Computed values

compound  symmetry  method  remark  result
orthorhombic ZnSnO₂  #36  r²SCAN+rVV10  -  highest hole effective mass in any crystal direction 1.64 m₀; separation ΔE between the top valence band and the next lower band at the hole band edge 1.44 eV; smallest energy separation to the next band among states near the valence band maximum 1.13 eV; energy separation between the VBM and the opposite-spin valence band edge 0.00 eV
Ba3Sn2O5S2  P4/mmm  r²SCAN+rVV10  or more  highest hole effective mass in any crystal direction 50 m₀
rhombohedral ZnAlAsSe  #160  r²SCAN+rVV10  -  highest hole effective mass in any crystal direction 1.47 m₀; separation ΔE between the top valence band and the next lower band at the hole band edge 0.00 eV; smallest energy separation to the next band among states near the valence band maximum 0.00 eV; energy separation between the VBM and the opposite-spin valence band edge 0.00 eV
orthorhombic CdZnInOF₅  #65  r²SCAN+rVV10  or more  highest hole effective mass in any crystal direction 50 m₀